| Formula | Symmetry | System | Method | Remark | Result |
|---|---|---|---|---|---|
| Zr5Zn | P4/mmm | In_Zn defect, 25% In | HSE | - | mean density of states in a window of roughly ±0.4 eV centred on EF 0.941 states/eV per atom |
| ScHfPd6 | P4/mmm | Au_Pd defect (next to 4 Hf and 8 Pd), 1 in 24 | r2SCAN+rVV10 | doubtful: the average over energy may be far from the value at the Fermi level itself, and can even change the other way | mean density of states in a window of roughly ±0.4 eV centred on EF 0.194 states/eV per atom |
| V2Te3 | - | Bi_Te defect (site 1 of 3) in a sheet, 5.56% Bi | optB88-vdW | - | mean density of states in a window of roughly ±0.4 eV centred on EF 0.633 states/eV per atom |
| Cu3SbS4 | Pmn21 | Si substituting for S (site 3 of 3), 1 in 16 | r²SCAN | - | mean density of states in a window of roughly ±0.4 eV centred on EF 0.354 states/eV per atom |
| ScNi2 | Fd-3m | Ti substituting for Sc, 1 in 8 | GGA-PBEsol | - | mean density of states in a window of roughly ±0.4 eV centred on EF 0.854 states/eV per atom |
| Cu2SiTe3 | Cm | - | BEEF-vdW | - | mean density of states in a window of roughly ±0.4 eV centred on EF 0.217 states/eV per atom |
| Nb3Zr3GeSi2 | P-62m | - | r2SCAN+rVV10 | - | mean density of states in a window of roughly ±0.4 eV centred on EF 0.582 states/eV per atom |
| Pt2In3 | P-3m1 | As substituting for Pt, 1 in 12 | GGA-PBEsol | - | mean density of states in a window of roughly ±0.4 eV centred on EF 0.277 states/eV per atom |
| La2Pd2Bi | P4/mbm | - | TASK | - | mean density of states in a window of roughly ±0.4 eV centred on EF 0.510 states/eV per atom |
| MnCo3Ga2 | P-3m1 | neutral Co_Ga defect (site 1 of 3), 36-atom cell | r2SCAN+rVV10 | - | mean density of states in a window of roughly ±0.4 eV centred on EF 0.586 states/eV per atom; spin polarization near EF 7.68 %; net magnetic moment of the simulation cell (spin only) 35.57 μB; largest single-site spin moment (m_max) 3.218 μB |
| Y4RuIr | C2/c | neutral Y vacancy (12-fold site), 24-atom cell | r²SCAN | - | mean density of states in a window of roughly ±0.4 eV centred on EF 0.697 states/eV per atom |
| 9R-BaRuO3 | R-3m | - | GGA-PBEsol | - | mean density of states in a window of roughly ±0.4 eV centred on EF 0.591 states/eV per atom |